DFT results

Within GGA-PBEsol, tetragonal NaGaSe$_2$ (I-42d, no. 122) (remark: without LO-TO splitting) is found to have a highest-frequency Γ mode without LO–TO splitting of 254 1/cm.
Within r²SCAN+D3(BJ), trigonal Hf$_2$ZrS$_3$Se$_3$ (P3m1, no. 156) (at 0.5 GPa) (remark: without LO-TO splitting) is found to have a highest-frequency Γ mode without LO–TO splitting of 332 1/cm.
Within PET-OMAD-S (machine-learned potential), GaAlAsSb (P3m1) (remark: without LO-TO splitting) is found to have a highest-frequency Γ mode without LO–TO splitting of 319 1/cm.
Within PET-OMAD-S (machine-learned potential), orthorhombic La$_2$PtSn$_3$ (Imm2, no. 44) (remark: without LO-TO splitting) is found to have a highest-frequency Γ mode without LO–TO splitting of 223 1/cm.
L12 NiPt3 (Pm-3m) was studied in EAM (force field) (remark: without LO-TO splitting), where its highest-frequency Γ mode without LO–TO splitting equals 200 1/cm.
Cu2VS4 (P-42m) (+0.8% biaxial strain in the (001) plane) was studied in r²SCAN+D3(BJ) (remark: without LO-TO splitting), where its highest-frequency Γ mode without LO–TO splitting equals 470 1/cm.
GeSbTe3 (R-3) was studied in PBEsol+D3(BJ) (remark: doubtful: differences from other cells or methods may come from unequal k-meshes, smearings or other settings; without LO-TO splitting), where its highest-frequency Γ mode without LO–TO splitting equals 296 1/cm.
Within rVV10, orthorhombic LuScTe$_2$BrCl (Pmm2, no. 25) (remark: without LO-TO splitting) is found to have a highest-frequency Γ mode without LO–TO splitting of 259 1/cm.
Within r²SCAN, trigonal SrHfV$_2$O$_8$ (P-3m1, no. 164) (remark: without LO-TO splitting) is found to have a highest-frequency Γ mode without LO–TO splitting of 988 1/cm.
NiAs-type SnCu (P63/mmc) (+2.4% biaxial strain in the (10-10) plane, other dimensions held) was studied in r²SCAN (remark: without LO-TO splitting), where its highest-frequency Γ mode without LO–TO splitting equals 197 1/cm.
cubic La$_6$Al$_2$O (Fm-3m, no. 225) (+0.75% uniaxial strain along [110]) was studied in MACE-MPA-0 (machine-learned potential) (remark: without LO-TO splitting), where its highest-frequency Γ mode without LO–TO splitting equals 241 1/cm.
Within SevenNet-0 (machine-learned potential), tetragonal Ta$_3$NbW$_2$ (P4/mmm, no. 123) (remark: without LO-TO splitting) is found to have a highest-frequency Γ mode without LO–TO splitting of 156 1/cm.